DFT results

Compound, Space group, Case, Method, Remark, Result
AlW, "Cmmm, no. 65", -, DFT (r2SCAN), without LO-TO splitting, top zone-centre optical mode 365 cm-1
TaNbC2, P4/mmm, at 10 GPa, DFT-PBE, -, D(E) averaged from about 0.2 eV below to about 0.2 eV above EF 0.325 states/eV per atom; average Fermi velocity 8.818 10⁵ m/s